## Ca6Pd2Bi in Immm
r2SCAN meta-GGA results
average atomic basin volume of calcium from Bader analysis: 18.2 Å³
average atomic basin volume of palladium from Bader analysis: 41.4 Å³
average atomic basin volume of bismuth from Bader analysis: 60.7 Å³

## Sc2Si4Zr3 in P21/c, #14
r2SCAN meta-GGA results
average atomic basin volume of scandium from Bader analysis: 12.4 Å³
average atomic basin volume of zirconium from Bader analysis: 15.5 Å³
average atomic basin volume of silicon from Bader analysis: 24.9 Å³

## AlMo6V2 in C2/m, #12
r2SCAN meta-GGA results
average atomic basin volume of vanadium from Bader analysis: 11.2 Å³
average atomic basin volume of molybdenum from Bader analysis: 17.0 Å³
average atomic basin volume of aluminum from Bader analysis: 10.3 Å³

## Ag5Al2La in Immm, #71
r2SCAN meta-GGA results
average atomic basin volume of lanthanum from Bader analysis: 24.2 Å³
average atomic basin volume of silver from Bader analysis: 22.5 Å³
average atomic basin volume of aluminum from Bader analysis: 12.2 Å³

## Ca2RhSnGe in C2/m
r2SCAN meta-GGA results
average atomic basin volume of calcium from Bader analysis: 14.8 Å³
average atomic basin volume of rhodium from Bader analysis: 24.6 Å³
average atomic basin volume of tin from Bader analysis: 40.5 Å³
average atomic basin volume of germanium from Bader analysis: 22.8 Å³

## C15H15NO4 in P-1, #2
r²SCAN+rVV10 results
average atomic basin volume of carbon from Bader analysis: 9.5 Å³
average atomic basin volume of hydrogen from Bader analysis: 5.6 Å³
average atomic basin volume of oxygen from Bader analysis: 17.5 Å³
average atomic basin volume of nitrogen from Bader analysis: 14.6 Å³

## ScMgRh2 in Fm-3m
r2SCAN meta-GGA results
average atomic basin volume of scandium from Bader analysis: 9.8 Å³
average atomic basin volume of magnesium from Bader analysis: 5.2 Å³
average atomic basin volume of rhodium from Bader analysis: 23.6 Å³

## InLa2NaS5 in Cmc21, #36
r2SCAN meta-GGA results
average atomic basin volume of sodium from Bader analysis: 8.6 Å³
average atomic basin volume of lanthanum from Bader analysis: 21.2 Å³
average atomic basin volume of indium from Bader analysis: 16.9 Å³
average atomic basin volume of sulfur from Bader analysis: 28.3 Å³

## AlCl8Ta in Cmcm, #63
r²SCAN+rVV10 results
average atomic basin volume of aluminum from Bader analysis: 4.6 Å³
average atomic basin volume of tantalum from Bader analysis: 11.1 Å³
average atomic basin volume of chlorine from Bader analysis: 31.4 Å³

## C16H16N2O5S in P-1, #2
r²SCAN+rVV10 results
average atomic basin volume of carbon from Bader analysis: 9.5 Å³
average atomic basin volume of hydrogen from Bader analysis: 5.9 Å³
average atomic basin volume of oxygen from Bader analysis: 17.6 Å³
average atomic basin volume of nitrogen from Bader analysis: 14.9 Å³
average atomic basin volume of sulfur from Bader analysis: 5.8 Å³

## BaMg2In3 in Cmcm
r2SCAN meta-GGA results
average atomic basin volume of barium from Bader analysis: 32.6 Å³
average atomic basin volume of magnesium from Bader analysis: 8.6 Å³
average atomic basin volume of indium from Bader analysis: 41.1 Å³

## SrPd3O4 in Pm-3n
r2SCAN meta-GGA results
average atomic basin volume of strontium from Bader analysis: 13.9 Å³
average atomic basin volume of palladium from Bader analysis: 14.9 Å³
average atomic basin volume of oxygen from Bader analysis: 10.3 Å³

## Cu2S in Imm2, #44
r2SCAN meta-GGA results
average atomic basin volume of copper from Bader analysis: 13.2 Å³
average atomic basin volume of sulfur from Bader analysis: 19.0 Å³

## Au2Ca2Zn in Immm, #71
r2SCAN meta-GGA results
average atomic basin volume of calcium from Bader analysis: 14.5 Å³
average atomic basin volume of gold from Bader analysis: 32.1 Å³
average atomic basin volume of zinc from Bader analysis: 21.2 Å³

## Ga6NbTi in P4/mmm, #123
r2SCAN meta-GGA results
average atomic basin volume of titanium from Bader analysis: 11.1 Å³
average atomic basin volume of niobium from Bader analysis: 15.7 Å³
average atomic basin volume of gallium from Bader analysis: 16.3 Å³

## Ca2PdRh in P4/mmm, #123
r2SCAN meta-GGA results
average atomic basin volume of calcium from Bader analysis: 13.0 Å³
average atomic basin volume of rhodium from Bader analysis: 27.8 Å³
average atomic basin volume of palladium from Bader analysis: 27.9 Å³